Calculated properties

Compound, Symmetry, Theory, Result
C17H14BFN2O2, No. 4, r2SCAN+rVV10, O 2p orbital occupancy per atom 4.5; band center ε_2p − E_VBM of occupied O states -5.17 eV; N 2p orbital occupancy per atom 3.5; band center ε_2p − E_VBM of occupied N states -6.50 eV; F 2p orbital occupancy per atom 5.5; band center ε_2p − E_VBM of occupied F states -5.05 eV
AgLa4N, No. 59, r²SCAN, N 2p orbital occupancy per atom 3.8; DOS-weighted average of E − E_F over occupied N 2p states -3.28 eV
BiCoY3, No. 11, r2SCAN+rVV10, Y 4d orbital occupancy per atom 2.1; DOS-weighted average of E − E_F over occupied Y 4d states -1.80 eV; Co 3d orbital occupancy per atom 7.8; DOS-weighted average of E − E_F over occupied Co 3d states -2.09 eV; Bi 6s orbital occupancy per atom 1.6; DOS-weighted average of E − E_F over occupied Bi 6s states -11.46 eV
Ga2Cr4CN, No. 164, r²SCAN, Cr 3d orbital occupancy per atom 4.9; DOS-weighted average of E − E_F over occupied Cr 3d states -2.62 eV; Ga 4s orbital occupancy per atom 1.1; DOS-weighted average of E − E_F over occupied Ga 4s states -6.80 eV; Ga 4p orbital occupancy per atom 2.2; DOS-weighted average of E − E_F over occupied Ga 4p states -3.75 eV
Na2Sc2TcO6, C2/m, r²SCAN, Sc 3d orbital occupancy per atom 1.2; band center ε_3d − E_VBM of occupied Sc states -3.79 eV; Tc 4d orbital occupancy per atom 4.8; band center ε_4d − E_VBM of occupied Tc states -3.22 eV; O 2p orbital occupancy per atom 5.0; band center ε_2p − E_VBM of occupied O states -3.33 eV
PdHg2F8, No. 12, r²SCAN, Hg 5d orbital occupancy per atom 9.9; band center ε_5d − E_VBM of occupied Hg states -3.64 eV; Pd 4d orbital occupancy per atom 7.5; band center ε_4d − E_VBM of occupied Pd states -3.36 eV; F 2p orbital occupancy per atom 5.6; band center ε_2p − E_VBM of occupied F states -2.66 eV
PuFeSrO6, No. 163, r2SCAN+U, Fe 3d orbital occupancy per atom 5.6; band center ε_3d − E_VBM of occupied Fe states -5.58 eV; Pu 6d orbital occupancy per atom 1.6; band center ε_6d − E_VBM of occupied Pu states -3.72 eV; Pu 5f orbital occupancy per atom 4.7; band center ε_5f − E_VBM of occupied Pu states -2.13 eV
AlGaZnTa, No. 119, r²SCAN, Ga 4p orbital occupancy per atom 2.6; DOS-weighted average of E − E_F over occupied Ga 4p states -3.38 eV; Al 3p orbital occupancy per atom 2.2; DOS-weighted average of E − E_F over occupied Al 3p states -3.99 eV
Cd2MgTeO6, No. 14, r²SCAN, Cd 4d orbital occupancy per atom 9.9; band center ε_4d − E_VBM of occupied Cd states -6.26 eV; Te 5s orbital occupancy per atom 0.7; band center ε_5s − E_VBM of occupied Te states -9.36 eV; Te 5p orbital occupancy per atom 1.2; band center ε_5p − E_VBM of occupied Te states -5.23 eV
LaAuGe3, Cmcm, r²SCAN, Ge 4s orbital occupancy per atom 1.5; DOS-weighted average of E − E_F over occupied Ge 4s states -8.61 eV; Ge 4p orbital occupancy per atom 2.7; DOS-weighted average of E − E_F over occupied Ge 4p states -3.69 eV
La3Hg2, I4/mmm, r²SCAN, La 5d orbital occupancy per atom 2.4; DOS-weighted average of E − E_F over occupied La 5d states -1.36 eV; La 4f orbital occupancy per atom 0.1; DOS-weighted average of E − E_F over occupied La 4f states -0.98 eV; Hg 5d orbital occupancy per atom 9.8; DOS-weighted average of E − E_F over occupied Hg 5d states -7.61 eV
PtNiCoTi, No. 47, r²SCAN, Ti 3d orbital occupancy per atom 2.9; DOS-weighted average of E − E_F over occupied Ti 3d states -2.99 eV; Co 3d orbital occupancy per atom 7.9; DOS-weighted average of E − E_F over occupied Co 3d states -2.19 eV; Ni 3d orbital occupancy per atom 8.8; DOS-weighted average of E − E_F over occupied Ni 3d states -2.31 eV